Computed values

formula & symmetry & theory & ΔH$_f$ [eV/atom] & observed \\
\hline
orthorhombic SiP & - & SevenNet-0+D3(BJ) (machine-learned potential) & -0.2 & formation enthalpy = -61.9 kJ/mol (298 K) \\
Sc7BiO4Se8 & I4mm & DFT-PBEsol & -2.0 & - \\
AgCu$_3$Pt$_4$As$_8$ & P-3m1, no. 164 & MACE-MPA-0 (machine-learned potential) & -0.1 & - \\
Pb$_2$In$_4$RhLa$_2$ & I4/mmm, no. 139 & DFT-r2SCAN & -0.6 & - \\
SnZnAg$_2$S$_4$ & P2, no. 3 & PET-OMat-S (machine-learned potential) & -0.3 & - \\
Mo$_5$Nb & Cmmm, no. 65 & PET-OMat-S (machine-learned potential) & -0.1 & - \\
IrAgS$_2$ & P-3m1, no. 164 & DFT-r2SCAN & -0.3 & - \\
hexagonal Ni$_2$Si & - & PET-OMat-S (machine-learned potential) & -0.5 & Ni2Si (anti-PbCl2 type, low-temperature form, Pnma): formation enthalpy = -132 kJ/mol (298 K) \\